Simulation summary

LAK on r2SCAN geometries run on amorphous InGaZnO4 of low density (5.53 g/cm³), Ga atom (bonded to 4 O; to 5 O without the defect; 3.74 Å from the defect) at an O vacancy holding one H (charge -1; as H on metal; the missing O was bonded to 2 In, 1 Ga and 1 Zn; nearest metals Zn at 1.6 Å, In at 2.0 Å, In at 2.7 Å, Ga at 3.3 Å and Zn at 3.4 Å) (remark: such values missed their lab check; a learned potential made the glass; metals trap two of the electrons, and in HSE06 such forms are almost never as stable as charge +1; includes a lasting rearrangement of the glass) finished: ⁷¹Ga quadrupole coupling constant (C_Q) = 32.2 MHz